Calculated properties

Ga2Al2GeO8 (C2/m) | r2SCAN meta-GGA | lowest optical phonon at the zone centre (negative if imaginary): 158.3 cm⁻¹ | mean electronic relative permittivity: 3.298 | long-wavelength refractive index (mean over directions): 1.816
GaAlN2 (P3m1) | DFT (PBE) | hole mass (harmonic mean over directions): 0.722 m_e
Zr3SiO8 (P-43m), at the lattice parameters of Zr3TiO8 | PBEsol+U | computed band gap: 3.81 eV
Hf2Mo2C3N (R3m) | DFT-LDA | density of states within about 0.2 eV of the Fermi level: 0.333 states/eV per atom